First-principles data

TlGaO2 (space group R32); HSE06; ΔEf: -1.4 eV atom⁻¹
Tl4GeTe3 (space group I4/mcm), no spin; r2SCAN; ΔEf: -0.2 eV atom⁻¹
NaCuTiS3 (space group #63); r2SCAN; ΔEf: -1.2 eV atom⁻¹
Ra2HfWO6 (space group #139); r²SCAN+U; ΔEf: -3.1 eV atom⁻¹